formula; space group; method; average nearest-neighbor distance at the 8-coordinate Fe site [angstrom]
FeCoNi2Si8; No. 8; DFT (PBE); 2.313